| compound | system | functional | remark | TS distance between the C and Al atoms that become bonded [Å] | TS distance between the Al and As atoms that become bonded [Å] | d(Al–C) at the TS (bond cleaved) [Å] | ν$_i$(TS), lower bound [1/cm] |
|---|---|---|---|---|---|---|---|
| otherwise clean AlAs(110) | reaction Al(CH3)2* → AlCH3* + CH3* (decomposition of an adsorbed fragment; the group's CH3 moves to a surface Al atom that is bonded to its site, and its Al atom bonds to a surface As atom that is two bonds from its site) at two bonded surface atoms (Al-CH3 and As-Al(CH3)2), 1.36 nm² cell | r²SCAN+rVV10 | the surface rearranged as it relaxed | 1.98 | 3.80 | 3.11 | 32 |